scalar-relativistic LDA gives an isolated pair of neutral Ne and Sr atoms (lowest electronic state found, spin-unrestricted) (remark: unlike r2SCAN's) a net number of unpaired spins (0.3 Å apart) of 2, a net number of unpaired spins (0.35 Å apart) of 2, a net number of unpaired spins (0.4 Å apart) of 2, a net number of unpaired spins (0.45 Å apart) of 2, a net number of unpaired spins (0.5 Å apart) of 2 and a net number of unpaired spins (0.6 Å apart) of 2. scalar-relativistic r2SCAN gives a neutral Sr atom interacting with a neutral Ir atom in vacuum (different orbitals for different spins, lowest state found) a net number of unpaired spins (0.8 Å apart) of 1, a net number of unpaired spins (0.9 Å apart) of 1, a net number of unpaired spins (1 Å apart) of 1, a net number of unpaired spins (1.1 Å apart) of 1, a net number of unpaired spins (1.2 Å apart) of 1 and a net number of unpaired spins (1.3 Å apart) of 1. scalar-relativistic MP2 gives a neutral Si atom interacting with a neutral Lu atom in vacuum (different orbitals for different spins, lowest state found) (remark: unlike r2SCAN's) a net number of unpaired spins (2.2 Å apart) of 3. scalar-relativistic r2SCAN predicts that a neutral Na atom interacting with a neutral Tc atom in vacuum (different orbitals for different spins, lowest state found) (remark: spin-contaminated, so the true ground state's may differ) has a net number of unpaired spins (0.5 Å apart) of 2, a net number of unpaired spins (0.6 Å apart) of 2, a net number of unpaired spins (0.7 Å apart) of 2 and a net number of unpaired spins (1.6 Å apart) of 2. scalar-relativistic PBE0 predicts that a neutral Fe atom interacting with a neutral Sn atom in vacuum (different orbitals for different spins, lowest state found) (remark: unlike r2SCAN's) has a net number of unpaired spins (0.3 Å apart) of 2, a net number of unpaired spins (0.5 Å apart) of 0.00, a net number of unpaired spins (0.7 Å apart) of 0.00 and a net number of unpaired spins (1.2 Å apart) of 2. scalar-relativistic r2SCAN predicts that a neutral Mg atom interacting with a neutral Y atom in vacuum (different orbitals for different spins, lowest state found) has a net number of unpaired spins (0.2 Å apart) of 1, a net number of unpaired spins (0.25 Å apart) of 1, a net number of unpaired spins (0.3 Å apart) of 1, a net number of unpaired spins (0.35 Å apart) of 1, a net number of unpaired spins (0.4 Å apart) of 1 and a net number of unpaired spins (0.45 Å apart) of 1. scalar-relativistic ωB97M-V predicts that a neutral Sr atom interacting with a neutral Sb atom in vacuum (different orbitals for different spins, lowest state found) (remark: unlike r2SCAN's) has a net number of unpaired spins (0.3 Å apart) of 3. scalar-relativistic ωB97M-V predicts that a neutral Zn atom interacting with a neutral Sr atom in vacuum (different orbitals for different spins, lowest state found) (remark: unlike r2SCAN's) has a net number of unpaired spins (0.25 Å apart) of 0.00, a net number of unpaired spins (2.4 Å apart) of 0.00 and a net number of unpaired spins (2.6 Å apart) of 0.00. scalar-relativistic LDA gives a neutral Xe atom interacting with a neutral Hg atom in vacuum (different orbitals for different spins, lowest state found) (remark: unlike r2SCAN's) a net number of unpaired spins (0.8 Å apart) of 2. scalar-relativistic r2SCAN gives an isolated pair of neutral Cr and Au atoms (lowest electronic state found, spin-unrestricted) a net number of unpaired spins (0.3 Å apart) of 1, a net number of unpaired spins (0.35 Å apart) of 1, a net number of unpaired spins (0.4 Å apart) of 3, a net number of unpaired spins (0.45 Å apart) of 3, a net number of unpaired spins (0.5 Å apart) of 3 and a net number of unpaired spins (0.6 Å apart) of 3. scalar-relativistic r2SCAN predicts that a neutral Ni atom interacting with a neutral Ru atom in vacuum (different orbitals for different spins, lowest state found) has a net number of unpaired spins (1.5 Å apart) of 2, a net number of unpaired spins (1.6 Å apart) of 4, a net number of unpaired spins (1.8 Å apart) of 4 and a net number of unpaired spins (2 Å apart) of 4. scalar-relativistic r2SCAN predicts that a neutral Cl atom interacting with a neutral As atom in vacuum (different orbitals for different spins, lowest state found) has a net number of unpaired spins (1.8 Å apart) of 2 and a net number of unpaired spins (2 Å apart) of 2.